Simulation summary

Ga₂N₂TaTi₃ (No. 156) / r2SCAN / permittivity at 633 nm (ε1) 6.2 / permittivity at 633 nm (ε2) 22